CaLa2O2 (space group I4/mmm), (101) surface, 12.0 Å film by HSE12 (remark: doubtful: it includes the strain energy of another functional's geometry) → γ_surf 0.6 J/m^2
Mo3Pd2N(001) surface (space group P4_132), 10.2 Å thick film by PBEsol → γ_surf 2.9 J/m^2
Cd3ZnSTe3(11-20) surface (space group R3m), 4.4 Å thick film by PBEsol → γ_surf 0.2 J/m^2
Ba2ScO4 (space group I4/mmm), (100) surface, 6.2 Å film by r2SCAN → γ_surf 0.9 J/m^2
hexagonal UPt3(0001) surface, 5.0 Å thick film by rVV10 → γ_surf 1.6 J/m^2
Rh2MoO6(001) surface (space group P4_2/mnm), 18.0 Å thick film by PET-OMat-S (machine-learned potential) → γ_surf 1.5 J/m^2
HfAgZn (space group P4/nmm), (001) surface, 10.7 Å film by MS0 (remark: doubtful: it includes the strain energy of another functional's geometry) → γ_surf 2.5 J/m^2
Ca3Al2Si2(010) surface (space group Immm), 11.1 Å thick film by HSE12 (remark: doubtful: it includes the strain energy of another functional's geometry) → γ_surf 1.0 J/m^2
MnCr2WO8(010) surface (space group Cmmm), 9.6 Å thick film by r2SCAN (remark: not the ground state) → γ_surf 0.7 J/m^2
Mn6Ga5Al(010) surface (space group Cmmm), 11.4 Å thick film by PBEsol → γ_surf 1.8 J/m^2
Mg4Sc3Ag(110) surface (space group P4/mmm), 7.4 Å thick film by HSE06 (remark: doubtful: it includes the strain energy of another functional's geometry) → γ_surf 1.1 J/m^2
WPt3Cu2 (space group P4/mmm), (101) surface, 5.4 Å film by PBEsol → γ_surf 2.2 J/m^2
ThIrSi3 (space group I4mm), (100) surface, 8.5 Å film by r2SCAN → γ_surf 1.4 J/m^2
Ca2Rh6B (space group Fm-3m), (111) surface, 14.0 Å film by r2SCAN → γ_surf 1.6 J/m^2
CuZn3Ga (space group Cmcm), (100) surface, 6.4 Å film by r2SCAN → γ_surf 0.9 J/m^2
Au2ZnAl2(100) surface (space group Pmmn), 10.7 Å thick film by HSE06 (remark: doubtful: it includes the strain energy of another functional's geometry) → γ_surf 1.1 J/m^2
RhAl3(0001) surface (space group P6_3/mmc), 3.9 Å thick film by rev-vdW-DF2 (remark: doubtful: it includes the strain energy of another functional's geometry) → γ_surf 1.7 J/m^2
AgBi2F8(110) surface (space group C2/m), 3.5 Å thick film by HSE06 (remark: doubtful: it includes the strain energy of another functional's geometry) → γ_surf 0.1 J/m^2
Ti2WMoC4(010) surface (space group C2/m), 7.6 Å thick film by SevenNet-l3i5 (machine-learned potential) → γ_surf 3.0 J/m^2
NaVF4(001) surface (space group P2_1/c), 7.3 Å thick film by PET-OMat-S (machine-learned potential) → γ_surf 0.5 J/m^2
Zr3Nb2N5 (space group C2/m), (100) surface, 13.8 Å film by PET-MAD-S 1.6 (machine-learned potential) → γ_surf 2.5 J/m^2
Mn2Fe (space group C2/m), (001) surface, 11.2 Å film by r2SCAN (remark: doubtful: it includes the strain energy of another functional's geometry) → γ_surf 3.4 J/m^2
Mg2Sc6N(111) surface (space group Fm-3m), 10.4 Å thick film by HSE06 (remark: doubtful: it includes the strain energy of another functional's geometry) → γ_surf 1.3 J/m^2
KSnF3 (space group R-3), (10-11) surface, 21.4 Å film by PBEsol → γ_surf 0.3 J/m^2